Calculated properties

ZnO(101̄0) (wurtzite, clean surface), surface O atom (bonded to 2 Zn, and to Si of the adsorbate; 0.2 Å above the adsorbate-free surface's top heavy atom) beside the adsorbed product of the step Si2Cl6 → SiCl3* + SiCl3* (SiCl3 = trichlorosilyl), surface coverage 0.75 nm⁻²
functional: r²SCAN on r²SCAN+rVV10 geometries
remark: the product may have lower forms
ground-state q_Bader(O): -1.49 e
Bader atomic charge q(O) in the core-hole final state, hole charge counted: -0.89 e

OH-covered a-SiO₂ with 4.1 OH nm⁻², reaction O-H* + O-Cu(hfac)* → (O)2Cu* + Hhfac (later ligand exchange; following O-H* + Cu(hfac)2 → O-Cu(hfac)* + Hhfac; the grafted Cu is bonded to one O and one OH of the surface), surface supercell of 1.45 nm²
functional: ωB97M-V//r²SCAN+rVV10
remark: r2SCAN+rVV10 missed its lab check on barriers; a higher saddle may lie on the way; a lower path may exist; may be largely strain; one patch of a glass that a learned potential made
activation energy barrier (Ea): 1.29 eV
reverse barrier from the adsorbed products: 0.38 eV
overall reaction barrier, maximum energy rise from any state to a subsequent state, including product desorption: 1.84 eV

abstraction reaction H + Al(N(CH₃)₂)3 → Al(CH₃NCH₂)(N(CH₃)₂)2 + H₂ (gas phase)
functional: r²SCAN-D4//ωB97X-D3(BJ)
H(products) − H(reactants) at 298 K: -68.2 kJ mol⁻¹

4H-SiC(0001) slab whose top-layer Si atoms are each capped with a single H, etch step (*C)3Si• + XeF2(g) → (*C)3SiF + XeF(g) (the dangling bond taking F from XeF2), in-plane cell area of 0.98 nm²
functional: r²SCAN+rVV10
remark: on the hexagonally stacked one of this polytype's two terraces
computed Eg of the thin slab before reaction, surface states included: 1.74 eV
computed thin-slab E_gap incl. surface states after reaction and desorption of any volatile product: 2.82 eV

amorphous InGaZnO4 of low density (5.24 g/cm³), O atom (neighbours Ga at 1.89 Å (which has 5 O), In at 2.16 Å (5 O), In at 2.26 Å (5 O), In at 2.26 Å (6 O)), defect-free, quenched sample 6, 1 eV broadening, energy scale calibrated to ZnO's measured peak
functional: r²SCAN with half a core hole
remark: such values missed their lab check; a learned potential made the glass
O K-edge XANES onset energy at σ = 0.25 Mb: 531.91 eV
intensity-weighted mean energy of the O K-edge absorption (528–548 eV): 538.62 eV
O K-edge XAS peak position (1st of 2 peaks): 534.7 eV
photon energy of O K-edge absorption peak 2 of 2: 537.3 eV

gaseous V(SiH3)3, name: tris(silyl)vanadium
functional: G0W0@ωB97X-D3(BJ)//ωB97X-D3(BJ)
remark: not checked against measurements
electron binding energy of occupied level 1, numbered downward from the highest with degenerate levels taken together: 7.1 eV
electron binding energy of occupied level 2, numbered downward from the highest with degenerate levels taken together: 7.7 eV
electron binding energy of occupied level 3, numbered downward from the highest with degenerate levels taken together: 7.9 eV
electron binding energy of occupied level 4, numbered downward from the highest with degenerate levels taken together: 8.0 eV
electron binding energy of occupied level 5, numbered downward from the highest with degenerate levels taken together: 8.1 eV
electron binding energy of occupied level 6, numbered downward from the highest with degenerate levels taken together: 10.5 eV

the aqueous cleavage of the Si-Si bond of SiH(OSiH3)(SiH3)-SiH3 (a cluster model of silicon's native oxide) by HF2⁻ with NH4⁺, 3 further explicit waters, etchant at 1 mol/L, its parts already together, associative path
functional: LC-ωPBE-D3(BJ)/SMD//B3LYP-D4
remark: this method missed its lab check
free energy of the product complex with respect to the isolated reactants at 25 °C: -81.8 kJ mol⁻¹

protonolysis reaction TaCl₃I₂(g) + HI(g) → TaCl₂I₃(g) + HCl(g)
functional: PW6B95-D3(BJ)//ωB97X-D3(BJ)
remark: the same calculation in ωB97M-V missed its lab check on transition metals' reaction enthalpies
H(products) − H(reactants) at 298 K: 8.5 kJ mol⁻¹

gaseous TiCl3(OEt), name: trichloro(ethoxo)titanium
functional: binary-encounter-Bethe (BEB) theory on G0W0 levels//ωB97X-D3(BJ)
remark: not checked against measurements
⟨σ_ion v⟩ for Maxwellian electrons at kT_e = 2 eV: 3.3e-16 m³/s
⟨σ_ion v⟩ for Maxwellian electrons at kT_e = 3 eV: 3.3e-15 m³/s
⟨σ_ion v⟩ for Maxwellian electrons at kT_e = 5 eV: 2.5e-14 m³/s
⟨σ_ion v⟩ for Maxwellian electrons at kT_e = 10 eV: 1.4e-13 m³/s

added oxygen atom in amorphous TiB₂, one cell, lowest-energy site, 5 × Ti at 1.96, 1.98, 1.99, 2.11, 2.11 Å
functional: r2SCAN
remark: a most stable site has a host atom moved to another place, and a lower one may have been missed; a learned potential made the glass
vibrational frequency ν_min of O (lowest of 3 modes, fixed host): 484 cm-1
second-highest of the three vibrational frequencies of O in the frozen host: 542 cm-1
oxygen vibrational wavenumber in the fixed host (highest of three modes): 596 cm-1

gallium-doped tetragonal ZrO₂ (space group P42/nmc) with Ga on 12.5% of its cation sites and compensating vacancies on 3.12% of its O sites, coherent with the (111) plane of the polar phase at 0% biaxial strain, in its own most stable orientation, one SQS supercell (Zr₂₈Ga₄O₆₂)
functional: r2SCAN
remark: the same calculation in r2SCAN+rVV10 missed its lab check; the polar phase is strongly distorted; the tetragonal cell is distorted, and is tetragonal only on average
ΔE relative to the polar Pca2_1 film: -27.1 meV per formula unit

clean GaAs(001)-β2(2×4), reaction InCl(g) → InCl* (adsorption of a growth species), surface supercell of 2.55 nm²
functional: HSE06-D3(BJ)//r²SCAN+rVV10
remark: not checked against measurements
adsorption energy E_ads (negative if bound): -1.88 eV